Computed values

Calculations on Bi on the As site (BiAs) (site 3 of 5) in ordered In<sub>0.5</sub>Ga<sub>0.5</sub>P<sub>0.375</sub>As<sub>0.625</sub> (space group Pm, No. 6) (on 1 of 10 sublattice sites) with DFT-HSE06 yield a substitution energy of 1.25 eV.